First-principles data

With PBEsol on HSE06 geometries, we obtain for Cu at a substitutional site (Cu_Si) in diamond cubic Si in Fd-3m, #227 (charge 0, spin 1/2, about Cs symmetry, nucleus: Si with 3 Si at 2.32 to 2.39 Å and 1 Cu at 2.33 Å, 3.67 Å from the atom with the most spin) (remark: not the lowest state that a search found; not HSE06's ground state; a mean over unlike nuclei or directions; may be spin-contaminated; sensitive to the k-mesh) a net spin on the atom (in its Voronoi cell) of 0.003 electrons.
With r2SCAN on HSE06 geometries, we obtain for B on C's site in 4H-SiC in P63mc (4H polytype, charge 0, spin 1/2, on the quasi-cubic site of C, about C1 symmetry, nucleus: Si with 4 C at 1.88 to 1.90 Å, 4.77 Å from the atom with the most spin, mean of 2 alike) a net spin on the atom (in its Voronoi cell) of 0.012 electrons.